First-principles data

Q: What does vdW-DF-cx give for TaMo (Pm-3m) (+0.5% biaxial strain in the (111) plane)?
A: The lowest optical-branch frequency at the BZ center (negative for an imaginary mode) is 224.4 cm⁻¹.

Q: What does DFT (PBE) give for a two-dimensional structure of HfSe6TiZr (-1.2% biaxial strain in its plane) (remark: doubtful)?
A: The electronic DOS in a window of about ±0.2 eV centered on the Fermi energy is 0.140 states/eV per atom.

Q: What does MACE-MPA-0 (machine-learned potential) give for MoN2Nb (P63/mmc)?
A: The elastic stiffness coefficient c44 is 147.6 GPa.

Task: estimate the LDA+SOC result for AgIn (P-6m2) (+2.25% uniaxial strain along [11-20]).
Answer: electronic DOS in a window of about ±0.2 eV centered on the Fermi energy 0.320 states/eV per atom and avg. Fermi velocity v_F 10.72 10⁵ m/s

Q: What does rSCAN give for alpha-GeSe (Pnma) (+0.75% uniaxial strain along [001])?
A: The calculated VBM–CBM gap is 1.02 eV.
In the lab, unstrained GeSe (Pnma) shows a band gap of 1.08 eV (indirect).

Q: What does DFT (PBEsol) give for O6Pb2SnTi (Fm-3m)?
A: The formation enthalpy is -1.94 eV/atom.

Task: estimate the GW (G₀W₀@PBE) result for sphalerite-type cadmium telluride (+1% uniaxial strain along [111]).
Answer: calculated VBM–CBM gap 1.42 eV
Experiment gives unstrained CdTe (zinc blende, F-43m) a band gap of 1.5 eV.

Q: What does HSE06@PBE give for a two-dimensional structure of ordered Hf0.5Zr0.5O2 (-1% uniaxial strain in its plane, at right angles to a shortest lattice vector)?
A: The calculated VBM–CBM gap is 6.55 eV.

Q: What does PET-OMAD-S (machine-learned potential) give for ordered Zr0.5Ti0.5O2 (Cm) (-1.6% uniaxial strain along [010])?
A: The E_strain is 1.890 meV atom⁻¹ and the σ_uniaxial (tensile > 0) is -2.788 GPa.

Task: estimate the PBE+D3(BJ) result for ordered Hf0.5Zr0.5VS4 (P2/m).
Answer: unit cell dimension a 5.929 Å, lattice parameter b 3.412 Å, lattice parameter c 11.14 Å, crystallographic density D_x 4.628 g/cm^3, average nearest-neighbor distance 2.412 Å and lattice parameter β (conventional cell) 90.19 °

Q: What does DFT (PBEsol) give for low cristobalite (silica) (+2.4% biaxial strain in the (001) plane)?
A: The total (electronic + ionic) dielectric constant is 3.9.
When unstrained SiO2 (cristobalite, P41212) is measured, the static permittivity is 3.81 (ceramic, microwave frequency).

Task: estimate the DFT (PBEsol) result for Co7NiSi8 (R3) (+0.75% biaxial strain in the (0001) plane).
Answer: unit cell dimension a 6.254 Å, lattice parameter c 15.17 Å, crystallographic density D_x 6.747 g/cm^3, average nearest-neighbor distance 2.310 Å, shortest Co–neighbor distance in the first coordination shell 2.301 Å and largest Co–ligand distance in the first coordination shell 2.747 Å